Computed values

Calculations on an unsupported 6-cation-layer (001) slab cleaved from ferroelectric o-Hf0.5Zr0.5O2 (Pca21) (polar axis c, Hf and Zr in alternate planes, 1×2 cell, with 2 × (OH⁻ added on the positive face and H⁺ added on the negative face), doped with 1 Ge for Hf per 53 Å² cell, dopants in the middle layers) with LDA on r2SCAN+rVV10 geometries (remark: not checked against measurements; sensitive to the arrangement of H; its sign can depend on which middle layer the dopants took) yield a change in the vacuum level difference across the slab relative to the undoped slab (positively polarised face minus negatively polarised face) of 0.44 eV. Calculations on a free-standing (001) film of 6 cation layers cut from polar orthorhombic (Pca21) HfO2 (polar axis c, 1×2 cell, with 2 × (OH⁻ added on the positive face and H⁺ added on the negative face), doped with 2 In for Hf and 1 O vacancy per 52 Å² cell, dopants in the outermost cation layer at the polarization's positive face) with r2SCAN on r2SCAN+rVV10 geometries (remark: not checked against measurements; includes a lasting rearrangement of the host; sensitive to the arrangement of H) yield a change in the vacuum level difference across the slab relative to the undoped slab (positively polarised face minus negatively polarised face) of 0.70 eV. Calculations on an unsupported 6-cation-layer (001) slab cleaved from ferroelectric o-HfO2 (Pca21) (polar direction c, 1×2 lateral cell, positive face capped with 2 OH⁻ and negative face with 2 H⁺, 1 Ba atoms on the Hf sublattice and 1 vacant O site per 52 Å² cell, dopants confined to the outermost cation layer of the negative-polarity face) with r2SCAN on r2SCAN+rVV10 geometries (remark: not checked against measurements; sensitive to the arrangement of H) yield a change in the vacuum level difference across the slab relative to the undoped slab (positively polarised face minus negatively polarised face) of -0.57 eV. Calculations on a free-standing (001) film of 6 cation layers cut from polar orthorhombic (Pca21) HfO2 (polar axis c, 1×2 cell, with 2 × (OH⁻ added on the positive face and H⁺ added on the negative face), doped with 1 Y for Hf and 1 interstitial H per 52 Å² cell, dopants in the outermost cation layer at the polarization's negative face) with r2SCAN+rVV10 (remark: not checked against measurements; sensitive to the arrangement of H) yield a change in the vacuum level difference across the slab relative to the undoped slab (positively polarised face minus negatively polarised face) of 0.17 eV.